Calculated properties

bare Mo(110), bis(acetylacetonato)dioxomolybdenum adsorbed on a full inhibitor layer of butanethiol (bound by BuSH → C4H9S* + ½ H2; 5.9 per nm²), 1.54 nm² cell
functional: transition-state theory on r2SCAN+rVV10
remark: not checked against measurements; with estimated vibrations
Arrhenius parameter Ea of molecular desorption at 250 °C: 0.70 eV
log10(A_des / s⁻¹) for molecular desorption at 250 °C: 18.6
log10(k_des/s⁻¹) for molecular desorption at 150 °C: 10.2
log10(k_des/s⁻¹) for molecular desorption at 250 °C: 11.8
log10(k_des/s⁻¹) for molecular desorption at 350 °C: 12.9

hydroxylated α-Al₂O₃(0001) slab carrying 15.3 bridging OH groups per square nanometer of surface, surface O atom (bonded to 2 Al, and to Hf of the adsorbate; 0.1 Å below the adsorbate-free surface's top heavy atom; one of 2 alike) beside the adsorbed product of the step O-H* + O-HfCl3* → (O)2HfCl2* + HCl (earlier: HfCl4 binds at O-H and loses Cl as HCl), θ = 0.73 nm⁻²
functional: r2SCAN+rVV10
remark: the product may have lower forms
minimum bond distance r_min(O–Al): 1.83 Å
distance from O to its farthest bonded Al neighbor: 1.89 Å
bond length between surface O and adsorbate Hf: 1.92 Å